{"formula": "interface-adjacent O vacancy for o-HfO2(100) on a-SiO2", "case": "0.7 Å into the orthorhombic HfO2 from interface 1, at a site bonded to 2 Hf", "xc": "HSE06", "remark": "one site in one model; this method missed its lab check", "optical charge transition level from +1 to 0 with respect to the VBM of orthorhombic-phase HfO2, positive upward [eV]": 5.99, "structural relaxation energy after vertical charging, q = +1 to q = 0 [eV]": 1.09, "optical charge transition level from 0 to +1 with respect to the VBM of orthorhombic-phase HfO2, positive upward [eV]": 3.71, "structural relaxation energy after vertical charging, q = 0 to q = +1 [eV]": 1.18, "offset ΔQ of the potential energy minima in the configuration coordinate diagram, +1/0 [amu^½ Å]": 4.4}
{"formula": "interface-adjacent O vacancy for o-HfO2(100) on a-Al2O3", "case": "5.9 Å into the orthorhombic HfO2 from interface 1, at a site bonded to 3 Hf", "xc": "HSE06", "remark": "one site in one model; a metastable level; the defect moves or rebonds away from this site; this method missed its lab check; includes rebonding", "optical charge transition level from +1 to +2 with respect to the VBM of orthorhombic-phase HfO2, positive upward [eV]": 2.52, "offset ΔQ of the potential energy minima in the configuration coordinate diagram, +2/+1 [amu^½ Å]": 15.8}